Simulation summary

| Compound | Space group | Method | Static dielectric constant |
|---|---|---|---|
| Ba4 Ga2 O7 | P21/c, No. 14 | hybrid DFT (HSE06) | 19.4 |